Calculated properties

Within r2SCAN meta-GGA, Sc₃CoNi₂Sb₃ in Imm2 is found to have a cell volume per atom of 18.7 Å^3/atom. Within DFT (PBE), beta-MoB in Cmcm is found to have a net spin moment of 0.00 μ_B/atom.